Computed values

Sr2PtTiO6 in I4/m, electrons by HSE06 + SOC -> Seebeck coefficient at 600 K and a carrier concentration of 1e+18 cm⁻³ -635 uV/K, Seebeck coefficient at 600 K and a carrier concentration of 1e+19 cm⁻³ -438 uV/K, Seebeck coefficient at 600 K and a carrier concentration of 1e+20 cm⁻³ -247 uV/K, Seebeck coefficient at 600 K and a carrier concentration of 1e+21 cm⁻³ -98 uV/K
keatite (SiO2) in P43212, electrons by HSE06 + SOC -> Seebeck coefficient at 600 K and a carrier concentration of 1e+18 cm⁻³ -499 uV/K, Seebeck coefficient at 600 K and a carrier concentration of 1e+19 cm⁻³ -303 uV/K, Seebeck coefficient at 600 K and a carrier concentration of 1e+20 cm⁻³ -129 uV/K
Ga7InN8 in Cm, No. 8, free carriers (electrons) by HSE06 + SOC -> Seebeck coefficient at 600 K and a carrier concentration of 1e+18 cm⁻³ -370 uV/K, Seebeck coefficient at 600 K and a carrier concentration of 1e+19 cm⁻³ -184 uV/K, Seebeck coefficient at 600 K and a carrier concentration of 1e+20 cm⁻³ -57 uV/K
CsLiBr2 in P4/nmm, electrons by HSE06 + SOC -> Seebeck coefficient at 600 K and a carrier concentration of 1e+18 cm⁻³ -450 uV/K, Seebeck coefficient at 600 K and a carrier concentration of 1e+19 cm⁻³ -257 uV/K, Seebeck coefficient at 600 K and a carrier concentration of 1e+20 cm⁻³ -96 uV/K